As4CuWZn2 (I-42m, #121) by PBEsol (remark: without LO-TO splitting) -> maximum zone-center phonon frequency (no LO-TO splitting) 267 cm⁻¹
FeGaSi (F-43m) by r2SCAN (remark: doubtful: a missing or small moment may come from starting with too little spin, or none; without LO-TO splitting) -> maximum zone-center phonon frequency (no LO-TO splitting) 287 cm⁻¹
AsCu2PPt2S4 (Cm, #8) by PBEsol (remark: without LO-TO splitting) -> maximum zone-center phonon frequency (no LO-TO splitting) 433 cm⁻¹
AuCoRh2 (I-4m2, #119) by SevenNet-l3i5 (machine-learned potential) -> mean atomic volume 14.4 Å³ per atom
Ni2AuPb (P4/mmm) by OFR2 -> mean atomic volume 15.1 Å³ per atom
Co2NiPt3Cu6 (C2/m) by EAM (force field) -> mean atomic volume 12.1 Å³ per atom
AuBa2CoN (P4/mmm, #123), 1.5 GPa by HSE06 -> lowest zone-center optical phonon frequency (negative if imaginary) 38.11 cm⁻¹
Ni4Si4TiZr (Cmmm, #65) by MACE-MPA-0 (machine-learned potential) -> Voigt–Reuss–Hill shear modulus 83.76 GPa, VRH Young's modulus 215.9 GPa, ω_max(Γ) of the simulation cell 466.0 cm⁻¹, energy of mixing ΔE_mix (reference states: ZrNi2Si2 and TiNi2Si2, both in space group I4/mmm) -2.632 meV/atom, Poisson's ratio (Voigt–Reuss–Hill average) 0.289, polycrystalline longitudinal sound velocity 6.851 km/s
HfSe6TiZr (P312, #149), 1.5 GPa by rVV10 -> mean atomic volume 23.8 Å³ per atom
GeIrTa (F-43m, #216) by rSCAN -> computed smallest direct gap 1.960 eV
AsSbSr4 (P4/mmm, #123) by HSE06 -> elastic constant C33 70.42 GPa, elastic constant C44 12.39 GPa, Poisson's ratio (Voigt–Reuss–Hill average) 0.265, polycrystalline longitudinal sound velocity 3.687 km/s, polycrystalline transverse sound velocity 2.085 km/s, elastic Debye temperature θ_D 207.1 K
Br4CsGeRb (I4mm, #107), under biaxial strain of -2% in the (110) plane by r2SCAN+D3(BJ)-ATM -> computed E_gap 1.22 eV